[GGA-PBEsol] Cu2TlSe2O10 (C2/m): a = 9.457 Å, lattice parameter b = 6.070 Å, unit-cell parameter c = 8.802 Å, density ρ = 4.833 g/cm^3, mean nearest-neighbour distance = 1.775 Å, lattice angle β of the conventional cell = 118.0 deg
[PET-MAD-S 1.6 (machine-learned potential)] trigonal PtPdTe₂Se₂ (P3m1, No. 156): bulk modulus = 41 GPa